Calculated properties

amorphous HfO2 with 6.7 OH/nm², (cyclopentadienyl)tris(dimethylamido)hafnium adsorbed on a full inhibitor layer of butanoic acid (bound by nPrCOOH + OH* → C4H7O2* + H2O; 5.0 per nm²), 1.19 nm² supercell by transition-state theory on optB88-vdW//r2SCAN+rVV10 (remark: not checked against measurements; one patch of a glass that a learned potential made; with estimated vibrations) → E_a(molecular desorption, 250 °C) in the Arrhenius rate law 0.95 eV, log10 of the molecular desorption rate constant in s⁻¹ at 150 °C 7.7, log10 of the molecular desorption rate constant in s⁻¹ at 250 °C 9.9, log10 of the molecular desorption rate constant in s⁻¹ at 350 °C 11.4
interstitial O in amorphous Ga-Zn oxide (Ga:Zn = 2:1), at a site where it rests at charge 0 as a peroxide ion, with O bonded to Ga at 1.92 Å, Zn at 1.96 Å, and O bonded to Ga at 1.87 Å, Fermi level at the conduction band minimum, against ½O2 by HSE06 (relaxed in HSE06) (remark: a learned potential made the glass; not checked against measurements, and a related check on crystals missed; one site in one model; a lower form of another sort isn't counted) → formation energy in charge state -1 -0.34 eV
WOCl2 + Cl⁺ + 2e⁻ channel in the electron ionization of gas-phase WOCl3 by B2GP-PLYP-D3(BJ)//ωB97X-D3(BJ) (remark: not checked against measurements; a ground state's spin is unsure) → minimum energy thermochemically required for the reaction at 0 K 16.76 eV
amorphous In-Zn oxide (In:Zn = 1:3), O atom (neighbours Zn at 2.00 Å (which has 5 O), In at 2.03 Å (5 O), In at 2.05 Å (4 O); 2.31 Å from the defect) at an O vacancy (charge +2; the missing O was bonded to 2 In and 2 Zn; nearest metals In at 2.1 Å, Zn at 2.6 Å, Zn at 2.6 Å, In at 2.7 Å and Zn at 3.2 Å) by r2SCAN with a full core hole (remark: such values missed their lab check; a learned potential made the glass; includes a lasting rearrangement of the glass) → O K-edge absorption onset shift relative to the same atom without the defect -1.01 eV, O K-edge absorption centroid shift relative to the same atom without the defect 0.11 eV
gas-phase negative ion formation via e⁻ + WH2Cl4 → WHCl4 + H⁻ by r2SCAN-D4//ωB97X-D3(BJ) (remark: not checked against measurements) → minimum energy thermochemically required for the reaction at 0 K 1.37 eV
non-crystalline In–Ga–Zn oxide with [In]:[Ga]:[Zn] = 1:1:2, O atom (bonded to 1 In, 1 Ga and 2 Zn; 3.85 Å from the defect) at an O vacancy holding two H (charge +2; as one H on metal and a hydroxyl; the missing O was bonded to 1 In and 3 Zn; nearest metals Zn at 2.0 Å, Zn at 2.0 Å, In at 2.1 Å, Zn at 2.4 Å and Zn at 3.6 Å) by LAK on r2SCAN geometries (remark: such values missed their lab check; a learned potential made the glass) → C_Q(¹⁷O) 2.07 MHz
amorphous SiO2 with 4.1 OH groups/nm², surface O atom (bonded to Si, and to Si of the adsorbate; 0.3 Å below the adsorbate-free surface's top heavy atom; one of 2 alike) beside the adsorbed product of the step O-H* + O-SiH(NMe2)2* → (O)2SiH(NMe2)* + HNMe2 (earlier: SiH(NMe2)3 binds at O-H and loses NMe2 as HNMe2), coverage = 0.69/nm2 by r2SCAN ΔSCF on r2SCAN+rVV10 geometries (remark: its lab check passed, but had no case like this; one small patch, and a learned potential made the glass; the surface is metastable, as it has a lower form; the product may have lower forms) → binding energy E_b of the oxygen 1s level with respect to the vacuum level of the surface without adsorbates (calibrated to one measured line) 538.12 eV, oxygen 1s core-electron binding energy shift (ΔCEBE) from the same level in the substrate -0.08 eV, initial-state contribution to the O 1s core-level shift relative to the substrate peak -0.16 eV, final-state contribution to the O 1s core-level shift relative to the substrate peak 0.08 eV
polar orthorhombic ZrO2 (space group Pca2_1) with 12.5% of the cations replaced by Lu and 12.5% by Ta, zero external stress, random alloy modelled by one Zr24Lu4Ta4O64 SQS by DFT-r2SCAN (remark: not checked against measurements) → mean optical dielectric constant 5.02
Cl on O's site in a stack of monoclinic HfO2(010) between TiN(001) electrodes with 7.5 more O per nm², 9.6 Å from the electrode's outer plane at interface 1, in the monoclinic HfO2, at a site bonded to 3 Hf, 9.4×10¹³ per cm² by LAK (remark: one site in one model) → defect charge state in electronic equilibrium with the electrode 1 e, number of electrons transferred from the defect to the electrode (Bader) 0.36, atoms-in-molecules (AIM) net charge on the chlorine atom -0.71 e
underdense amorphous InGaZnO4 of density 4.75 g/cm³, Zn atom (bonded to 4 O; 3.14 Å from the defect) at an O vacancy (charge +2; the missing O was bonded to 1 In, 1 Ga and 2 Zn; nearest metals Zn at 2.0 Å, Ga at 2.1 Å, Zn at 2.1 Å, In at 2.9 Å and Zn at 3.1 Å) by LAK on r2SCAN geometries (remark: such values missed their lab check; a learned potential made the glass) → C_Q(⁶⁷Zn) 31.6 MHz
bare WC(0001), ending in W, HfCl4 adsorbed, 0.88 nm² cell by r2SCAN+rVV10 (remark: a lower, reacted state exists; the adsorbed molecule has a nearly broken bond) → shortest distance from the molecule's Cl to the surface's W 2.56 angstrom, relative lengthening of the molecule's most elongated Hf-Cl bond upon adsorption 22 %, net Bader charge of the adsorbed molecule -0.70 e
gas-phase reaction MoOI4 → MoOI3 + I by ωB97M(2)//PBE0-D3(BJ) (remark: not checked against measurements) → reaction enthalpy at 298 K 64.1 kJ/mol
amorphous In-Ga-Zn oxide (In:Ga:Zn = 3:1:2), Zn atom (bonded to 4 O; 3.95 Å from the defect) at an O vacancy holding one H (charge +1; as H on metal; the missing O was bonded to 3 In; nearest metals In at 2.0 Å, In at 2.3 Å, In at 2.5 Å, Zn at 3.6 Å and In at 3.7 Å) by HSE06 on r2SCAN geometries (remark: such values missed their lab check; a learned potential made the glass) → C_Q(⁶⁷Zn) 21.3 MHz
reaction [Sr(H2O)9]²⁺ + C2H4NO2⁻ ⇌ [Sr(C2H4NO2)(H2O)7]⁺ + 2 H2O in aqueous solution, ligand, in any protonation state: glycinate by r2SCAN-D4/SMD//B3LYP-D4 with no outer waters (remark: the same calculation in ωB97M-V/SMD missed its lab check; the method's mean absolute error on like measurements is 8.8 log units) → base-10 logarithm of the binding constant K at 25 °C 5.5
WS2 monolayer on a polar CuInP2S6 monolayer, 2×2/1×1 stacking, polar layer strained to match, polarization pointing toward WS2 on its Cu side by HSE06 on r2SCAN+rVV10 geometries (remark: not checked against measurements) → valence band maximum relative to the vacuum above (at K in the supercell's folded zone) -6.127 eV, share of the VBM partial charge density in layer 1 from the bottom 0.00 %, share of the VBM partial charge density in layer 2 from the bottom 100 %, E_CBM at the supercell Γ point with the upper vacuum level set to zero -4.268 eV, layer 1 character of the conduction-band minimum (bottom layer = 1) 97 %, layer 2 character of the conduction-band minimum (bottom layer = 1) 3 %
non-crystalline In–Ga–Zn oxide with [In]:[Ga]:[Zn] = 4:2:3, O atom (bonded to 2 In and 1 Ga; 3.39 Å from the defect) at an O vacancy (charge 0; the missing O was bonded to 1 In and 2 Ga; nearest metals Ga at 1.5 Å, In at 1.7 Å, Ga at 2.9 Å, In at 3.0 Å and Zn at 3.2 Å) by DFT-r2SCAN (remark: not checked against measurements; a learned potential made the glass; with the core hole its sign may differ) → O 1s binding energy shift without final-state effects, relative to the O average in the defect-free film 0.07 eV, change in the atom's initial-state O 1s binding energy on introducing the defect -0.20 eV
MoCl5 on OH/H-terminated Si(100)-(2×1), one of each per dimer, with the OH groups all on one side of the dimer row, molecularly adsorbed at 0.85 per nm² by HSE06-D3//r2SCAN+rVV10 (remark: not checked against measurements; the gap nearly closes, so it's sensitive to the cell and method) → E_slab+ads − E_slab − E_ads,free -1.41 eV
Al(CH3CH(CH2)CH3)2Cl* → Al(CH3CH(CH2)CH3)Cl* + CH3CH(CH2)CH3* on the Al/Rh-terminated RhAl(110) surface by rev-vdW-DF2 (remark: this method puts whole depositions too far uphill; an adsorbate has partly split) → energy of reaction with all species adsorbed separately -0.01 eV
non-crystalline In–Ga–Zn oxide with [In]:[Ga]:[Zn] = 2:1:1, Ga atom (bonded to 4 O; 3.54 Å from the defect) at an O vacancy holding one H (charge -1; as H on metal; the missing O was bonded to 3 In and 1 Zn; nearest metals Ga at 1.6 Å, In at 1.7 Å, In at 2.4 Å, Zn at 3.0 Å and In at 3.6 Å) by DFT-r2SCAN (remark: such values missed their lab check; a learned potential made the glass; metals trap two of the electrons, and in HSE06 such forms are almost never as stable as charge +1) → C_Q(⁷¹Ga) -11.1 MHz, asymmetry parameter of the nuclear quadrupole interaction 0.54
Al3Nb (space group I4/mmm), Ni on Al's site, the 2b Al site, D022 structure by RPBE (remark: not checked against measurements; it's magnetic in only some functionals) → relative formation energy of Ni (most stable site = 0) under extreme Al-rich conditions, at which a native defect forms at no energy cost 2.13 eV, relative formation energy of Ni (most stable site = 0) under extreme Nb-rich conditions, at which a native defect forms at no energy cost 0.57 eV, formation energy relative to the most stable Ni site, at the midpoint of the chemical potential range 0.57 eV
fcc rhodium grain boundary (Σ5, symmetric tilt, (210) plane, [001] axis) by DFT-r2SCAN (remark: this method missed its lab check) → grain boundary energy 1.457 J m⁻², area-normalized excess volume 0.38 angstrom
Mo(NH)(PF3)* → MoN(PF3)* + H* on the Mo/N-terminated β-Mo2N(001) surface by optB88-vdW//rev-vdW-DF2 (remark: the same calculation in rev-vdW-DF2 missed its lab check; the barrier may be far too high, as the path may not begin at the reactant's lowest pose) → reaction barrier measured from the adsorbed reactant 1.43 eV
non-crystalline In–Ga–Zn oxide with [In]:[Ga]:[Zn] = 2:1:3, Ga atom (neighbours O at 1.80, 1.85 and 1.89 Å; nearest metal Zn at 2.73 Å; 2.25 Å from the defect) with the most spin in its sphere at an O vacancy holding one H (charge 0; as H on metal; the missing O was bonded to 2 In, 1 Ga and 1 Zn; nearest metals Zn at 2.1 Å, In at 2.2 Å, In at 2.2 Å, Ga at 2.2 Å and Zn at 3.4 Å) by DFT-r2SCAN (remark: not checked against measurements; a learned potential made the glass; this method's Ga and In couplings were 30 to 70% too small in two measured radicals; the isotropic part lacks core polarization; this form is never the stable one in HSE06) → ⁶⁹Ga isotropic hyperfine coupling constant 969 MHz, ⁶⁹Ga principal HFCC (smallest in magnitude) 909 MHz, principal value of A(⁶⁹Ga) with the second-largest magnitude 912 MHz, largest-magnitude principal value of the ⁶⁹Ga hyperfine tensor 1087 MHz
fluorinated wurtzite ZnO(10-10), with 11.9 F per nm², O atom (in CHO2; bonded to C, and to 2 Zn of the surface) of reacted HCOOH (split into CHO2 (on Zn) and H (on O)), coverage = 0.75/nm2 by r2SCAN+rVV10 (remark: the surface is metastable, as it has a lower form; other products may be lower) → interatomic distance between bonded O and C atoms 1.29 angstrom, closest O–Zn contact distance to the surface 2.04 angstrom, length of the longest bond from oxygen to surface zinc 2.13 angstrom, z − z(top heavy atom of the adsorbate-free surface) -0.7 angstrom